[r2SCAN meta-GGA] monoclinic ordered Sn0.5Ge0.25Si0.25O2 (space group C2): average volume per atom = 15.8 Å³ per atom
[DFT-LDA] orthorhombic Al2NP (space group Pmn2_1) (remark: doubtful: the gap is so narrow that the bands may be inverted): average electron effective mass = 0.38 mₑ
[DFT (PBE)] hexagonal TaNb2N3 (space group P-6m2), Sb replacing Nb, sublattice concentration 1/8: a-axis lattice constant = 2.970 Å, unit-cell edge length c = 8.764 Å, average bond length at the dopant site (6 nearest neighbors) = 2.387 Å, relative change in mean atomic volume = 2.055 %
[DFT (PBE)] orthorhombic TiVCo2Si2 (space group Pmn2_1): average volume per atom = 12.5 Å³ per atom
[DFT (PBE)] cubic barium hafnium sulfide (BaHfS3) (space group Pm-3m), neutral Hf-on-Ba antisite defect, supercell size: 40 atoms: average nearest-neighbor outward relaxation at the defect site = -0.223 Å, max. displacement of host atoms = 0.223 Å
[rVV10] rhombohedral B2CTe (space group R3m), Se replacing Te, sublattice concentration 1/7: a-axis lattice constant = 3.097 Å, average bond length at the dopant site (3 nearest neighbors) = 2.005 Å, relative change in mean atomic volume = -1.454 %
[DFT (PBEsol)] rhombohedral ordered Ge0.125Si0.875 (space group R3), neutral Ge-on-Si antisite defect (site 2 of 3), supercell size: 32 atoms: density of states within about 0.4 eV of the Fermi energy = 0.138 states/eV per atom
[PBE+D3] orthorhombic Ga3Al3P5As (space group Pmm2), Sn replacing P (site 1 of 3), sublattice concentration 1/10 (remark: doubtful): total spin magnetic moment of the cell = 0.316 Bohr magnetons, maximum spin magnetic moment on a single atom = 0.039 Bohr magnetons
[DFT (PBEsol)] hexagonal tungsten mononitride (WN) (space group P6_3mc): a-axis lattice constant = 2.889 Å, unit-cell edge length c = 6.414 Å
[DFT (PBE)] orthorhombic LiSi2N3(110) surface (space group Cmc2_1), 4.6-Å-thick slab: conduction band minimum below the vacuum level = 1.99 eV
[r2SCAN+D3(BJ)-ATM+SOC] TaW7N8 (space group Pm), neutral W vacancy (site 1 of 7), 32-atom cell: density of states within about 0.4 eV of the Fermi energy = 0.362 states/eV per atom
[DFT (PBEsol)] tetragonal Cu2TlTe2(100) surface (space group I4/mmm), 7.8-Å-thick slab: vacuum work function = 4.93 eV
[DFT-LDA] orthorhombic ordered Hf0.5Ti0.5SiO4 (space group Cmmm), neutral F interstitial, supercell size: 24 atoms: total spin magnetic moment of the cell = 1 Bohr magnetons, maximum spin magnetic moment on a single atom = 0.229 Bohr magnetons
[DFT (PBE)] rhombohedral In2CS (space group R3m), Ti replacing In (4-fold site), sublattice concentration 1/14: a-axis lattice constant = 3.837 Å, unit-cell edge length c = 19.91 Å, avg. dopant–NN distance = 1.943 Å, relative change in mean atomic volume = -1.161 %
[PW91] orthorhombic platinum silicide(010) surface (space group Pnma), 9.1-Å-thick slab: vacuum work function = 5.03 eV [expt.: PtSi (Pnma): work function 4.97 eV]
[DFT-LDA] monoclinic ordered Sn0.5Ge0.5Bi2S4 (space group C2/m), two-dimensional (2D) nanosheet, 1 layer thick: conduction band minimum below the vacuum level = 5.77 eV